DFT results

Within r²SCAN, tetragonal Al<sub>4</sub>Bi<sub>2</sub>BaO<sub>12</sub> (I4/m) is found to have a square root of the c-axis mean-square displacement (MSD) of Ba at 298 K of 0.105 Å, a u<sub>rms</sub> of Ba perpendicular to c at 298 K of 0.098 Å, a square root of the c-axis mean-square displacement (MSD) of Bi at 298 K of 0.049 Å, a u<sub>rms</sub> of Bi perpendicular to c at 298 K of 0.059 Å, a square root of the c-axis mean-square displacement (MSD) of Al at 298 K of 0.057 Å and a u<sub>rms</sub> of Al perpendicular to c at 298 K of 0.065 Å.
monoclinic GeVF<sub>5</sub> (C2/c) was studied in r²SCAN+U, where its shortest V–F distance equals 1.89 Å and its shortest Ge–F distance equals 1.90 Å.
orthorhombic MnBaLiO<sub>3</sub> (Cmcm) was studied in r²SCAN+U, where its 1D u<sub>rms</sub>(Li) at 0 K equals 0.084 Å, its 1D u<sub>rms</sub>(Ba) at 0 K equals 0.039 Å, its 1D u<sub>rms</sub>(Mn) at 0 K equals 0.038 Å and its 1D u<sub>rms</sub>(O) at 0 K equals 0.063 Å.
Within r²SCAN, Tm2SiO5 (P21/c) (at 300 K) is found to have a lattice contribution to the thermal conductivity of 3.7 W m-1 K-1, a lattice thermal conductivity κ<sub>pure</sub> of isotopically pure material of 3.7 W m-1 K-1, a κ<sub>ph</sub> with boundary scattering for 100 nm grains of 2.6 W m-1 K-1, a lattice thermal diffusivity (D<sub>lat</sub>) of 1.5 mm²/s, a heat capacity at constant volume (C<sub>v</sub>) of 2.48 MJ/(m³ K) and a specific-heat-weighted anharmonic phonon linewidth in percent of frequency of 2.0.
Within r²SCAN, monoclinic scandium oxyfluoride (P2<sub>1</sub>/c) is found to have a mean onsite force constant of the scandium atoms of 282 N/m, a mean onsite force constant of the oxygen atoms of 221 N/m and a mean onsite force constant of the fluorine atoms of 95 N/m.
Within r²SCAN, tetragonal YLaO<sub>2</sub>Te (I4mm) (remark: signs depend on the cell's orientation) is found to have an ionic contribution to the electro-optic coefficient r<sub>33</sub> of 1.53 pm/V, an ionic contribution to the electro-optic coefficient r<sub>51</sub> of -0.58 pm/V and an ionic contribution to the electro-optic coefficient r<sub>13</sub> of -0.26 pm/V.
Within r²SCAN, Hf3Nb2Ga3 (P63/mcm) (remark: without LO-TO splitting) is found to have a maximum zone-center phonon frequency (no LO-TO splitting) of 290 cm-1.
Within r²SCAN+U, orthorhombic VMnO<sub>4</sub> (Imma) is found to have a vibrational Helmholtz free energy at 50 K of 76 meV per atom, a vibrational Helmholtz free energy at 100 K of 75 meV per atom, a vibrational Helmholtz free energy at 200 K of 68 meV per atom, a vibrational Helmholtz free energy at 298 K of 55 meV per atom, a vibrational Helmholtz free energy at 600 K of -21 meV per atom and a vibrational Helmholtz free energy at 1000 K of -175 meV per atom.
Within r²SCAN+U and HSE06, monoclinic Ta<sub>2</sub>CoZn<sub>2</sub>O<sub>8</sub> (C2/c) is found to have an ε(0) of 17.6.
Within r²SCAN, Bi2W2O9 (Pbcn) (at 600 K) is found to have a cubic force at classical thermal amplitudes (% of harmonic) of 19, a 4ph percentage of the scattering rate of heat-carrying modes of 21 and a wave-like tunneling share of κ<sub>L</sub> in percent of 55.
Within r²SCAN with spin–orbit coupling, holes in Na(C2H5O2N)(NO3) (Cc) is found to have a (S²σ/τ)_max at room temperature of 8.0 ×10¹⁰ W/(m K² s), a (S²σ/τ)_max at T = 600 K of 10 ×10¹⁰ W/(m K² s) and a (S²σ/τ)_max at T = 900 K of 10 ×10¹⁰ W/(m K² s).
Electrons in cubic iron monosilicide (Pm-3m) was studied in r²SCAN with spin–orbit coupling (remark: The undoped crystal's own electrons and holes change the coefficient by 10 μV/K or more up to 10²¹ per cm³ at 300 K, up to 10²¹ at 600 K and up to 10²¹ at 900 K, and the second set's often at heavier doping and lower temperature too. Those values, of which some even have their sign reversed, hang on the overlap, and on giving electrons and holes the same relaxation time), where its (S²σ/τ)_max at room temperature equals 3.3 ×10¹⁰ W/(m K² s) and its (S²σ/τ)_max at T = 600 K equals 0.61 ×10¹⁰ W/(m K² s).
Within r²SCAN+rVV10, tetragonal ordered Ba<sub>0.25</sub>Sr<sub>0.75</sub>S (P4/mmm) (300 K) is found to have a phonon thermal conductivity in the a direction inside one 100 nm grain of 4.3 W m-1 K-1, a lattice thermal conductivity κ<sub>L</sub> of an individual 100 nm crystallite along the b axis of 4.3 W m-1 K-1 and a single-grain lattice thermal conductivity κ<sub>l</sub> (c axis, 100 nm grain) of 2.7 W m-1 K-1.
Holes in trigonal dysprosium oxysulfide (P-3m1) was studied in r²SCAN with spin–orbit coupling, where its Seebeck coefficient (1e+18 cm⁻³ doping, 300 K) equals 562 uV/K, its Seebeck coefficient (1e+19 cm⁻³ doping, 300 K) equals 366 uV/K, its Seebeck coefficient (1e+20 cm⁻³ doping, 300 K) equals 190 uV/K and its Seebeck coefficient (1e+21 cm⁻³ doping, 300 K) equals 66 uV/K.
Nd2(C3H2O6)3·6H2O (R32) was studied in r²SCAN+rVV10, where its centroid of the Nd-projected phonon DOS equals 147 cm-1, its centroid of the H-projected phonon DOS equals 1668 cm-1, its centroid of the C-projected phonon DOS equals 964 cm-1 and its centroid of the O-projected phonon DOS equals 485 cm-1.
Within r²SCAN, cubic Rh<sub>2</sub>MgSe<sub>4</sub> (Fd-3m) (remark: without LO-TO splitting) is found to have a maximum zone-center phonon frequency (no LO-TO splitting) of 293 cm-1.
Cr4SiSe8 (F-43m) was studied in r²SCAN (remark: may be too low, without LO-TO splitting), where its upper limit of the phonon spectrum equals 367 cm-1.
Within r²SCAN with spin–orbit coupling, orthorhombic hafnium diphosphide (Pnma) (remark: The undoped crystal's own electrons and holes change the coefficient by 10 μV/K or more up to 10²¹ per cm³ at 300 K, up to 10²¹ at 600 K and up to 10²¹ at 900 K, and the second set's often at heavier doping and lower temperature too. Those values, of which some even have their sign reversed, hang on the overlap, and on giving electrons and holes the same relaxation time. r2SCAN can close a real gap. HSE06 gives these bands no gap) is found to have a carrier concentration n = p in the undoped material at room temperature of 4.4e+20 cm⁻³, a carrier concentration n = p in the undoped material at 600 K of 4.9e+20 cm⁻³ and a carrier concentration n = p in the undoped material at 900 K of 5.7e+20 cm⁻³.
Ba2AuSb (Fm-3m) was studied in HSE06 with spin–orbit coupling, where its Seebeck coefficient at zero doping and T = 600 K equals -146 uV/K and its Seebeck coefficient at zero doping and T = 900 K equals -67 uV/K.
Within r²SCAN, tetragonal Nb<sub>5</sub>Te<sub>4</sub> (I4/m) is found to have a pressure derivative of the highest mode frequency of 5.6 cm-1/GPa, a mode Grüneisen parameter of the highest-frequency phonon of 1.87, a minimum mode Grüneisen parameter for frequencies at or above 50 cm-1 of 0.3 and a modulus of volume elasticity of 81 GPa.
rhombohedral Li<sub>4</sub>NCl (R-3m) was studied in r²SCAN, where its mean onsite force constant of the lithium atoms equals 70 N/m, its mean onsite force constant of the nitrogen atoms equals 155 N/m and its mean onsite force constant of the chlorine atoms equals 49 N/m.
Within HSE06 with spin–orbit coupling, holes in monoclinic hafnium(IV) nitride (C2/m) is found to have a (S²σ/τ)_max at room temperature of 16 ×10¹⁰ W/(m K² s), a (S²σ/τ)_max at T = 600 K of 40 ×10¹⁰ W/(m K² s) and a (S²σ/τ)_max at T = 900 K of 69 ×10¹⁰ W/(m K² s).
Within r²SCAN+U and HSE06, Ni2(O3)(SO4) (Pmn21) (remark: signs depend on the cell's orientation) is found to have a piezoelectric stress constant (e<sub>15</sub>) of -0.67 C m⁻², a piezoelectric stress constant (e<sub>24</sub>) of -0.34 C m⁻², a piezoelectric stress constant (e<sub>31</sub>) of -0.39 C m⁻², a piezoelectric stress constant (e<sub>32</sub>) of 0.04 C m⁻² and a piezoelectric stress constant (e<sub>33</sub>) of -0.40 C m⁻².
Within r²SCAN+rVV10, Sn2WO5 (P21/c) (at 600 K) is found to have an ω at 50% κ<sub>ph</sub> accumulation (100 nm grains) of 33 cm-1 and an ω at 90% κ<sub>ph</sub> accumulation (100 nm grains) of 338 cm-1.